Calculated properties

formula	symmetry	system	theory	remark	result
4H-carborundum	-	Cl–P complex (ClC–PSi), 4H polytype, charge -1, spin 1/2, on the hexagonal site of C and the quasi-cubic site of Si, about C1 symmetry, nucleus: Cl with 2 Si at 2.11 to 2.41 Å, part of the defect, 2.41 Å from the atom with the most spin	r²SCAN on HSE06 geometries	-	quadrupole coupling eQVzz/h of ³⁵Cl -23.8 MHz; net spin on the atom (in its Voronoi cell) 0.020 electrons
monoclinic zirconium oxide	No. 14	Cl–Hf complex (ClO–HfZr), charge 0, spin 1/2, on the O site with 3 Zr at a mean 2.09 Å, about C1 symmetry, nucleus: Cl with 1 Hf at 2.42 Å, 2 Zr at 2.44 to 2.59 Å and 3 O at 2.65 to 2.70 Å, part of the defect, 2.44 Å from the atom with the most spin	HSE	the sign means little, as η is near 1	quadrupole coupling eQVzz/h of ³⁵Cl 10.1 MHz; field-gradient asymmetry η 0.93